Computed values

bond scission of adsorbed H₂O that gives OH* and H* on molybdenum (111) by rev-vdW-DF2 (remark: not checked against measurements) -> ΔE of reaction with adsorbates at infinite separation -1.06 eV
adsorbed SiH₄ + adsorbed Cl → adsorbed SiH₃ + adsorbed HCl on Si-terminated tetragonal WSi₂(112) by RPBE//rev-vdW-DF2 (remark: not checked against measurements) -> ΔE of reaction with adsorbates at infinite separation 0.65 eV
neutral Sc atom interacting with a neutral Kr atom in vacuum, interaction energy as a fraction of the bare internuclear repulsion, lowest state identified by scalar-relativistic r²SCAN (remark: not checked against measurements) -> screening function Φ(R = 0.6 Å) 0.0421, screening function Φ(R = 0.7 Å) 0.0307, screening function Φ(R = 0.8 Å) 0.0228, screening function Φ(R = 0.9 Å) 0.0168, screening function Φ(R = 1 Å) 0.0123, screening function Φ(R = 1.1 Å) 0.00922
gaseous GeH3Cl, name: chlorogermane by binary-encounter-Bethe (BEB) theory on Hartree-Fock orbitals with an ωB97M-V threshold (remark: not checked against measurements) -> σ_ion (total, electron impact, 100 eV) 7.34 Å², σ_ion (total, electron impact, 200 eV) 5.50 Å², σ_ion (total, electron impact, 500 eV) 3.08 Å², σ_ion (total, electron impact, 1000 eV) 1.83 Å²